Simulation summary

Compound & Space group & System & Method & Remark & Result \\
\hline
AuBa2O2Br & No. 166 & (11-20) surface plane, 6.4 Å film & r²SCAN & - & E_surf 0.53 J/m² \\
Y3MgBa3Se8 & No. 166 & neutral vacancy on the Y sublattice, 30-atom cell, from the pure elements & HSE & doubtful: it includes the strain energy of another functional's geometry & formation energy E_f 5.29 eV \\
Zn2AgY3 & No. 123 & (110) surface plane, 5.0 Å film & WC & - & density of states within about 0.2 eV of the Fermi energy 1.354 states/eV per atom \\
ZnHgCdTe3 & No. 156 & (11-20) surface plane, 6.7 Å film & PET-OMAD-S (machine-learned potential) & - & E_surf 0.24 J/m² \\